First-principles data

Compound, Space group, Case, Method, Remark, Result
wurtzite GaN containing 4.17 at.% ytterbium relative to total cations, -, "zero pressure, one Ga46Yb2N48 SQS", r2SCAN+rVV10, this method missed its lab check, "ε∞,⊥ 5.46; electronic dielectric constant along [0001] 5.61"
CdF2(111) slab, -, "reaction CdCl* + F* → Cd vacancy + CdFCl(g) at a top Cd atom (originally bonded to 7 F), surface area of 1.50 nm² per cell", RPBE//r2SCAN+rVV10, not checked against measurements, energy cost of releasing the etch product from the surface into the gas phase 2.16 eV
InGaZnO4 in the amorphous state, -, "O atom (bonded to 1 In, 1 Ga and 2 Zn at 1.91 to 2.26 Å), quenched, defect-free, sample ID 2", r2SCAN with semicore states, such values missed their lab check; a learned potential made the glass, oxygen-17 quadrupolar coupling C_Q -2.41 MHz
reaction Ru(dmbd)(CO)3* → Ru(CH3C(CH)C(CH2)CH3)(CO)3* + H* on Ru(0001) precovered with 5.0 O per nm², -, "1.59 nm² cell, dmbd: 2,3-dimethylbutadiene", optB88-vdW//rev-vdW-DF2, the same calculation in rev-vdW-DF2 missed its lab check on clean surfaces' barriers; it binds differently on the clean surface, "change in transition-state energy from the clean surface, with both energies relative to the gas 1.44 eV"
NiSi, "Pnma, orthorhombic", "sodium substituting for silicon (Na_{Si}), rich conditions defined by equilibrium with the elemental solids or by vacancy formation energies falling to zero, other intermetallic or compound phases disregarded", RPBE on r2SCAN geometries, not checked against measurements, "E_sol(Na), Ni-rich, μ_Na = E_bulk(Na) 1.12 eV; E_sol(Na), Si-rich, μ_Na = E_bulk(Na) 2.04 eV"
AsH3 adsorbate on a hydroxylated monoclinic ZrO2(-111) surface with a bridging OH coverage of 4.5 per nm², -, "non-dissociative adsorption, θ = 0.75 nm⁻²", r2SCAN+rVV10, -, "net atoms-in-molecules (Bader) charge on the adsorbate 0.05 e; adsorption-induced change in vacuum level, ΔE_vac -0.19 eV"
a-InGaZnO (In:Ga:Zn = 1:1:2), -, "In atom (neighbours O at 2.04, 2.11, 2.13, 2.16 and 2.21 Å; nearest metal Ga at 2.99 Å; 4.44 Å from the defect) at an O vacancy (charge +1; the missing O was bonded to 2 Ga and 1 Zn; nearest metals Ga at 1.6 Å, Ga at 2.0 Å, Zn at 2.3 Å, Zn at 3.5 Å and Ga at 3.6 Å)", r²SCAN, a learned potential made the glass; this form is never the stable one in HSE06, integrated s spin density within the atom's PAW sphere 0.002 electrons; np↑ − np↓ within the atomic PAW sphere 0.001 electrons; on-site d spin population (PAW sphere) 0.000 electrons
TiC, "Fm-3m, cubic", "chlorine atoms randomly occupying carbon lattice sites, c = 12.0/100 per lattice site, or 24% relative to C sites only, static ions, directional average", r2SCAN + Kubo-Greenwood on PBEsol geometries, not checked against measurements, residual electrical resistivity 136 micro-ohm cm; ratio of residual resistivity ρ0 to defect content 11 μΩ cm per % of sites